Compound	Symmetry	Functional	Result	experimental value
Cs4CuTa3F22	P-1	r2SCAN+rVV10	theoretical density 4.80 g/cm³; formation energy with respect to competing phases 34 meV per atom; cohesive energy per atom 4.99 eV per atom	-
YIn11N12	Cm	r2SCAN+rVV10	theoretical density 6.72 g/cm³; formation energy with respect to competing phases 28 meV per atom; cohesive energy per atom 4.07 eV per atom	-
IrSiSe3	P-31m	r2SCAN+rVV10	theoretical density 6.89 g/cm³; formation energy with respect to competing phases 137 meV per atom; cohesive energy per atom 4.48 eV per atom	-
ScTaCo2Bi2	I-42d	DFT-PBEsol	theoretical density 11.37 g/cm³; formation energy with respect to competing phases 75 meV per atom	-
K3CuO2F2	Cmcm	r2SCAN+rVV10	theoretical density 3.05 g/cm³; cohesive energy per atom 3.82 eV per atom	-
Ca2Te5Cl2	Cmcm	rev-vdW-DF2	theoretical density 4.99 g/cm³; formation energy with respect to competing phases 113 meV per atom; electronic density of states at the Fermi level N(E_F) 0.26 per eV per atom	-
NdOs3IrSb12	R-3	DFT-r2SCAN	theoretical density 9.61 g/cm³; formation energy with respect to competing phases -8 meV per atom	-
Mg3InN3	P2/m	DFT-r2SCAN	theoretical density 4.06 g/cm³; cohesive energy per atom 3.77 eV per atom	-
Rb6PdH2	C2/m	r2SCAN+rVV10	theoretical density 2.09 g/cm³; formation energy with respect to competing phases 48 meV per atom; cohesive energy per atom 1.68 eV per atom; electronic density of states at the Fermi level N(E_F) 0.42 per eV per atom	-
LuB	P6/mmm	r2SCAN+rVV10	theoretical density 9.90 g/cm³; formation energy with respect to competing phases 110 meV per atom; cohesive energy per atom 5.93 eV per atom; electronic density of states at the Fermi level N(E_F) 0.71 per eV per atom	-
La2NiIr3	R-3m	DFT-r2SCAN	theoretical density 13.81 g/cm³; cohesive energy per atom 6.33 eV per atom; electronic density of states at the Fermi level N(E_F) 0.569 per eV per atom	-
Ti2ZnO	P63/mmc	r2SCAN+rVV10	theoretical density 5.77 g/cm³; formation energy with respect to competing phases 146 meV per atom; cohesive energy per atom 5.05 eV per atom; electronic density of states at the Fermi level N(E_F) 0.38 per eV per atom	-
tetrafluorophosphorane	Fmm2	r2SCAN+rVV10	theoretical density 2.50 g/cm³; formation energy with respect to competing phases 29 meV per atom; cohesive energy per atom 3.85 eV per atom	-
NdNiAl4Ge2	R-3m	DFT-r2SCAN	theoretical density 4.97 g/cm³; formation energy with respect to competing phases -34 meV per atom; electronic density of states at the Fermi level N(E_F) 0.17 per eV per atom	-
Ti4GaN2	Cmcm	DFT-r2SCAN	theoretical density 5.56 g/cm³; formation energy with respect to competing phases 31 meV per atom; cohesive energy per atom 5.83 eV per atom; electronic density of states at the Fermi level N(E_F) 0.43 per eV per atom	-
filled skutterudite YFe4P12	-	DFT-r2SCAN	theoretical density 4.87 g/cm³; formation energy with respect to competing phases 31 meV per atom; cohesive energy per atom 4.27 eV per atom; electronic density of states at the Fermi level N(E_F) 0.37 per eV per atom	-
magnesium metagermanate ilmenite	-	DFT-r2SCAN	theoretical density 4.96 g/cm³; formation energy with respect to competing phases 9 meV per atom; cohesive energy per atom 5.16 eV per atom	density 4.97 g/cm³ (ilmenite)
C14 Laves phase MgZn2	-	DFT-r2SCAN	theoretical density 5.36 g/cm³; formation energy with respect to competing phases -21 meV per atom; cohesive energy per atom 1.72 eV per atom; electronic density of states at the Fermi level N(E_F) 0.21 per eV per atom	MgZn2 (η', distorted Ni2In (B8_2) type, P21/m): density 4.34 g/cm³ (density from lattice constants, precipitate in Al-Zn-Mg alloy, electron diffraction)
La2SnO5	Pnma	DFT-r2SCAN	theoretical density 6.04 g/cm³; formation energy with respect to competing phases 47 meV per atom; cohesive energy per atom 6.20 eV per atom	-
LiCr(TeO3)2	P2_1	r2SCAN+U	theoretical density 5.03 g/cm³; formation energy with respect to competing phases 16 meV per atom	-
delafossite CuCoO2	R-3m	DFT-r2SCAN	theoretical density 6.56 g/cm³; formation energy with respect to competing phases -57 meV per atom; cohesive energy per atom 4.69 eV per atom	-
LiCo2VO6	Cmc2_1	r2SCAN+U	theoretical density 4.41 g/cm³; formation energy with respect to competing phases 134 meV per atom	-
MgCu2-type HfMo2	-	DFT-r2SCAN	theoretical density 11.42 g/cm³; formation energy with respect to competing phases -112 meV per atom; electronic density of states at the Fermi level N(E_F) 0.48 per eV per atom	HfMo2 (phase not stated): density 11.5 g/cm³ (approximate)
Na2Sn2S3	Cm	r2SCAN+rVV10	theoretical density 3.56 g/cm³; formation energy with respect to competing phases 10 meV per atom; cohesive energy per atom 3.53 eV per atom	-
silicon(IV) oxide	Cc	DFT-PBEsol	theoretical density 2.17 g/cm³; formation energy with respect to competing phases -318 meV per atom	density 2.26 g/cm³ (low tridymite (monoclinic))
Tl2ReTcS4	R-3	r2SCAN+rVV10	theoretical density 7.50 g/cm³; formation energy with respect to competing phases 0 meV per atom; cohesive energy per atom 4.57 eV per atom	-
Si2BP	I-42d	DFT-r2SCAN	theoretical density 2.67 g/cm³; formation energy with respect to competing phases 38 meV per atom; cohesive energy per atom 4.93 eV per atom	-
LaY3Rh3PtSbTe3	R3m	r2SCAN+rVV10	theoretical density 8.28 g/cm³; formation energy with respect to competing phases 57 meV per atom; cohesive energy per atom 5.50 eV per atom	-
InGaHf2N2Cl2	P-3	DFT-r2SCAN	theoretical density 6.77 g/cm³; formation energy with respect to competing phases 50 meV per atom; cohesive energy per atom 5.31 eV per atom; electronic density of states at the Fermi level N(E_F) 0.15 per eV per atom	-
AgScS2	I4_1md	r2SCAN+rVV10	theoretical density 4.65 g/cm³; cohesive energy per atom 4.78 eV per atom	-
La3Bi2Te3	I4/mmm	r2SCAN+rVV10	theoretical density 7.42 g/cm³; formation energy with respect to competing phases 13 meV per atom; cohesive energy per atom 4.71 eV per atom; electronic density of states at the Fermi level N(E_F) 0.20 per eV per atom	-
PtGeS	Pca21	r2SCAN+rVV10	theoretical density 9.79 g/cm³; formation energy with respect to competing phases -232 meV per atom; cohesive energy per atom 5.11 eV per atom	-